First-principles data

crystal, space group, method, result
RbSrTaSe4, P21/m, r2SCAN+rVV10, Rb-site V_zz 1.19 ×10²¹ V/m²; η_Q(Rb) 0.79; absolute value of eQV_zz/h at the rubidium nucleus 3.85 MHz; highest zero-field quadrupole resonance frequency of the Rb nuclei 2.11 MHz; Sr-site V_zz 3.78 ×10²¹ V/m²; η_Q(Sr) 0.44
KErSnI6, "P312, #149", r2SCAN+rVV10, K-site V_zz -0.062 ×10²¹ V/m²; η_Q(K) 0.00; absolute value of eQV_zz/h at the potassium nucleus 0.091 MHz; highest zero-field quadrupole resonance frequency of the K nuclei 0.045 MHz; Sn-site V_zz -0.102 ×10²¹ V/m²; η_Q(Sn) 0.00